Simulation summary

[r2SCAN+rVV10] one Cr atom adsorbed on 6% biaxially tensile-strained free-standing pristine graphene, where it lands (remark: the spin state depends on the k-mesh): atomic moment of chromium by Hirshfeld analysis = 4.85 Bohr magnetons, total magnetic moment = 4.97 Bohr magnetons
[r2SCAN+rVV10] Cr single atom + V_Se(top) + V_Se(bottom), nearest pair, in free-standing 1T-HfSe₂ monolayer, at the transition state for passing through (remark: the spin state depends on the k-mesh): atomic moment of chromium by Hirshfeld analysis = 4.27 Bohr magnetons, total magnetic moment = 4 Bohr magnetons